When a short-circuited Ta(001)/Hf0.5Zr0.5O2(001)/Ta(001) capacitor with the film in the ferroelectric Pca2_1 phase (sharp-interface monodomain model, 8 cation planes, ordered alloy supercell, Ta (bcc, Im-3m) strained to the film's in-plane cell, cubic fluorite reference for P) is calculated with RPBE on r2SCAN+rVV10 geometries (remark: the same calculation in r2SCAN+rVV10 missed its lab check; includes any change in the interface's bonding), the n-type Schottky barrier for P away from the electrode relative to P toward it is 0.26 eV.
When a shorted MFM stack of RuAl(110)/o-Hf0.5Zr0.5O2(001) (Pca21)/RuAl(110) (8 cation planes thick, ordered alloy, CsCl-type RuAl strained to fit the film, abrupt single-domain model, polarization counted from cubic fluorite, with 1 O added for each outermost cation at its top interface, at the top electrode) is calculated with spin-polarized r2SCAN+rVV10 on geometries relaxed without spin (remark: the same calculation in r2SCAN+rVV10 missed its lab check; an electrode reconstructed; includes any change in the interface's bonding), the n-type Schottky barrier for P away from the electrode relative to P toward it is 0.17 eV.
We ran LDA on r2SCAN+rVV10 geometries on a short-circuited Pt(111)/Hf0.5Zr0.5O2(111)/Pt(111) capacitor with the film in the ferroelectric Pca2_1 phase (6 cation planes thick, ordered alloy, fcc Pt strained to fit the film, abrupt single-domain model, polarization counted from cubic fluorite, with Ta in place of all the outermost cations and 1/2 O added for each outermost cation at its top interface, at the top electrode) (remark: the same calculation in r2SCAN+rVV10 missed its lab check; an electrode reconstructed; includes any change in the interface's bonding) and found that its n-type Schottky barrier for P away from the electrode relative to P toward it is -0.18 eV.
We ran PBEsol on r2SCAN+rVV10 geometries on a ferroelectric Pca2_1 ZrO2(001) film sandwiched between Zr(0001) electrodes under short-circuit conditions (8-cation-layer monodomain film, sharp interfaces, hcp Zr electrodes strained to the film lattice, P referenced to cubic fluorite) (remark: the same calculation in r2SCAN+rVV10 missed its lab check; the electrode is strained by up to 6.2%; an electrode reconstructed; includes any change in the interface's bonding) and found that its n-type Schottky barrier for P away from the electrode relative to P toward it is 0.14 eV.
We ran RPBE on r2SCAN+rVV10 geometries on a ferroelectric Pca2_1 Hf0.5Zr0.5O2(111) film sandwiched between Ru(0001) electrodes under short-circuit conditions (6 cation planes thick, ordered alloy, hcp Ru strained to fit the film, abrupt single-domain model, polarization counted from cubic fluorite, with Mo in place of the metal of the electrode's first plane at its top interface, at the top electrode) (remark: the same calculation in r2SCAN+rVV10 missed its lab check; includes any change in the interface's bonding) and found that its n-type Schottky barrier for P away from the electrode relative to P toward it is -0.13 eV.
We ran r2SCAN+rVV10 on the TiN/o-Hf0.5Zr0.5O2/TiN stack in short circuit ((001)-oriented Pca2_1 film, N-terminated (111) electrodes) (8 cation planes thick, ordered alloy, rock-salt TiN strained to fit the film, abrupt single-domain model, polarization counted from cubic fluorite, with 1 O added for each outermost cation at its top interface, at the top electrode) (remark: this method missed its lab check; an electrode reconstructed; sensitive to spin; includes any change in the interface's bonding) and found that its n-type Schottky barrier for P away from the electrode relative to P toward it is 1.54 eV and its λ_eff of the electrode/film interface is 0.117 Å.
We ran LDA on r2SCAN+rVV10 geometries on a shorted capacitor of polar (Pca21) Hf0.5Zr0.5O2 (001) between W(110) electrodes (8 cation planes thick, ordered alloy, bcc W strained to fit the film, abrupt single-domain model, polarization counted from cubic fluorite, with Mo in place of all the outermost cations and 1 O added for each outermost cation at its top interface, at the bottom electrode) (remark: the same calculation in r2SCAN+rVV10 missed its lab check; sensitive to spin; includes any change in the interface's bonding) and found that its n-type Schottky barrier for P away from the electrode relative to P toward it is -0.41 eV.
When a shorted capacitor of polar (Pca21) Hf0.5Zr0.5O2 (001) between Ta-ended TaN(111) electrodes (8 cation planes thick, ordered alloy, rock-salt TaN strained to fit the film, abrupt single-domain model, polarization counted from cubic fluorite, with 1/2 O added and 1/2 H added for each outermost cation at its top interface, at the top electrode) is calculated with PBEsol on r2SCAN+rVV10 geometries (remark: the same calculation in r2SCAN+rVV10 missed its lab check; an electrode reconstructed; a band edge may be pinned at the Fermi level; includes any change in the interface's bonding), the n-type Schottky barrier for P away from the electrode relative to P toward it is -0.91 eV.